DFT results

Formula	Space group	Case	Functional	Remark	Result
bromellite (BeO)	-	Er(Be) center, growth conditions Δμ_Er = 0 eV and Δμ_Be = 0 eV, measured from the elemental solids or gases	r²SCAN with HSE06 band edges	the guest's 4f shell is frozen; not checked against measurements	defect formation energy at the valence band maximum (q = +1) -1.15 eV; defect formation energy at the valence band maximum (q = 0) 6.88 eV; defect formation energy at the valence band maximum (q = -1) 15.15 eV; defect formation energy at the valence band maximum (q = -2) 23.91 eV; formation energy ΔEf with the Fermi level at the center of the bandgap 3.64 eV
ordered In0.25Al0.75As	No. 215	Li(Al) center, ordered alloy, at the chemical-potential limit that minimizes the defect formation energy, μ_Li = -1.14 eV and μ_Al = -1.23 eV referenced to the elements	r²SCAN with HSE06 band edges + a polaron self-interaction correction	not converged with the cell's size; not checked against measurements	defect formation energy at the valence band maximum (q = -1) 2.35 eV
HfZrO4	Cmmm	Se on O's site, on the 4j site with 2 Hf + 1 Zr neighbours at a mean 2.10 Å, in the growth that favours it most, with chemical potentials relative to the elements of -0.21 eV for Se and -3.46 eV for O	r²SCAN with HSE06 band edges	the host itself is unstable; the chemical potentials are unsure; an unsure finite-size correction; not checked against measurements	defect formation energy at the valence band maximum (q = +5) -6.48 eV
stibnite Sb2S3	Pnma	interstitial Co, in the growth that favours it most, with chemical potentials relative to the elements of -0.69 eV for Co	r²SCAN+rVV10 with HSE06 band edges	a lower state may be missing; not checked against measurements	defect formation energy at the valence band maximum (q = +3) -0.82 eV; defect formation energy at the valence band maximum (q = +2) -0.76 eV; defect formation energy at the valence band maximum (q = +1) 0.13 eV; defect formation energy at the valence band maximum (q = 0) 1.47 eV; defect formation energy at the valence band maximum (q = -1) 2.82 eV; defect formation energy at the valence band maximum (q = -2) 4.24 eV